DFT results

* SrGeF6 (space group R-3): r2SCAN+rVV10 net magnetic moment μ 0.0 μB/atom
* luzonite-type In0.25Ga0.75As: r2SCAN+rVV10 net magnetic moment μ 0.0 μB/atom
* CsCl-type AuSc: r²SCAN net magnetic moment μ 0.0 μB/atom
* MoCa2O4 (space group #61): r2SCAN+U net magnetic moment μ 0.0 μB/atom
* FeGa2Se4 (space group P-3m1): r2SCAN+rVV10 (remark: the magnetic order is undecided) net magnetic moment μ 0.0 μB/atom
* CuGa5Se4S4 (space group P-42m): r2SCAN+rVV10 net magnetic moment μ 0.0 μB/atom
* Bi3PTe2 (space group #15): r2SCAN+rVV10 net magnetic moment μ 0.0 μB/atom
* Th3Sb2As2 (space group I213): r2SCAN+rVV10 net magnetic moment μ 0.0 μB/atom
* SnGa2MgN4 (space group #121): r2SCAN+rVV10 net magnetic moment μ 0.0 μB/atom
* Nd4CS2 (space group #65): r2SCAN+rVV10 (remark: 4f moments left out; the magnetic order is undecided) net magnetic moment μ 0.1 μB/atom
* Ir2Ni (space group #71): r²SCAN net magnetic moment μ 0.0 μB/atom
* AgBSe2 (space group #122): r²SCAN net magnetic moment μ 0.0 μB/atom
* FeSrSbO5 (space group #15): r2SCAN+U net magnetic moment μ 0.0 μB/atom
* Ag2CaSe2 (space group #164): rev-vdW-DF2 net magnetic moment μ 0.0 μB/atom
* InLa3Te6 (space group #18): r2SCAN+rVV10 net magnetic moment μ 0.0 μB/atom
* KScS2O8 (space group #12): r2SCAN+rVV10 net magnetic moment μ 0.0 μB/atom